Simulation summary

Sr2ZrTiO6 (I4/m), (100) surface, 8.5 Å film
functional: DFT-PBE
E<sub>vac</sub> − E<sub>VBM</sub>: 6.0 eV

cubic niobium aluminum arsenide Nb<sub>6</sub>AlAs (Pm-3, no. 200), P<sub>As</sub>, 1 out of 4
functional: DFT-PBEsol
substitutional energy: -0.4 eV

monoclinic Si<sub>3</sub>GeO<sub>8</sub> (P2, no. 3)
functional: DFT-HSE06
calculated band gap: 6.4 eV

Ge<sub>3</sub>Si<sub>3</sub>P<sub>4</sub>As<sub>2</sub>, Se<sub>As</sub> (next to 2 Ge and 1 Si) in a sheet, 1 out of 6
functional: DFT-PBEsol
remark: doubtful
WF: 3.9 eV